compound; space group; case; functional; result; lab value
TlNi2Se2(101) slab; I4/mmm, no. 139; 3.7 Å thick; PBEsol; electron work function 4.5 eV; -
hexagonal La2O3; -; -; PBE; "calculated max. energy gap near EF 3.879 eV; calculated electronic gap between occupied and empty levels 3.879 eV"; band gap = 6.0 eV
GaIn5Sb3As3; Cm, no. 8; -; r2SCAN; "mean nearest-neighbour (NN) distance of arsenic for a coordination number of 4 2.648 Å; mean nearest-neighbour (NN) distance of antimony for a coordination number of 4 2.782 Å"; -
hexagonal MoP(11-20) slab; -; 11.2 Å thick; PW91; electron work function 4.6 eV; -